According to r²SCAN, BaPd₃In₅ (space group No. 63) has an E_form of -0.6 eV per atom. According to r²SCAN, Y₃RhIr₂ (space group No. 65) has a stiffness coefficient c44 of 50.5 GPa, a stiffness coefficient c55 of 50.8 GPa and a stiffness coefficient c66 of 23.5 GPa. According to r²SCAN+rVV10, LaYSb (space group P4/nmm) has a magnetisation μ0M of 0.023 T and a spin polarization ratio at the Fermi level of -45 %. At the r²SCAN+rVV10 level, Sb-121 Mossbauer data on Sr₃Au₂Sb₂ (space group No. 12) shows a Sb isomer shift relative to InSb of 0.39 mm/s, an electric quadrupole interaction parameter eQV_zz for antimony of -13.17 mm/s, a zz component of the Sb electric-field-gradient tensor in its principal axis system of 30.0 ×10²¹ V/m² and a Sb quadrupolar asymmetry parameter ηQ of 0.63. At the r²SCAN level, Hf₂TiNi₄Si₄ (space group No. 71) shows an ωp of 1.83 eV, an rms band velocity at the Fermi level of 2.85 ×10⁵ m/s, a ρ0λ product of 53.9 ×10⁻¹⁶ Ω m², an ωp,min of 1.21 eV, a maximum plasma frequency of 2.09 eV and a resistivity × MFP along the best axis of 44.5 ×10⁻¹⁶ Ω m². According to r²SCAN, SrAg2Zn2 (space group I4/mmm) has a cell volume per atom of 22 Å³/atom. At the r²SCAN+U+rVV10 level, CsHg₂MnBr₈ (space group No. 2) shows a valence-band effective DOS at 300 K of 5.8e+19 per cm³, an energy separation to the next valence band of the same spin of 0.11 eV and an energy spacing ΔE between the α- and β-spin valence-band tops of 0.21 eV. According to r²SCAN+U, Ba₃Ti₂VO₉ (space group No. 12) has a TCW of -39 K.